DFT results

Compound & Space group & System & Method & Result \\
\hline
InSe & - & two-dimensional structure & PBE & a-axis length 4.111 Å; unit-cell parameter b 5.991 Å; average nearest-neighbor distance 2.687 Å; thickness excluding van der Waals radii 3.390 Å; average nearest-neighbor distance around Se (CN = 3) 2.700 Å \\
CrTaO$_4$ & No. 65 & (010) surface plane, 13.1 Å film & PBEsol & work function φ 5.21 eV \\
TaMo2 & Fmmm & (100) surface, 7.9 Å film & PBEsol & average nearest-neighbor distance 2.631 Å; height difference between the highest and lowest nuclei in the film 6.249 Å; closest atom–atom distance 2.573 Å \\
HfNb$_2$ & No. 164 & (11$\bar{2}$0) surface plane, 9.4 Å film & PBEsol & specific surface energy 2.04 J m⁻² \\
MgHgZnS3 & P3m1 & (11-20) surface, 4.0 Å film & HSE06@PBE & theoretical electronic band gap 3.85 eV \\
Ca3NAs & Pnma & (001) surface, 6.6 Å film & HSE06@PBE & ionization potential (IP) 2.63 eV \\
Cs2NaBiF6 & P4/mmm & - & PBEsol & a-axis length 4.562 Å; length of lattice vector c 9.548 Å \\
MgZnF$_4$ & No. 65 & (100) surface plane, 10.1 Å film & PBE0@PBE & theoretical electronic band gap 7.28 eV \\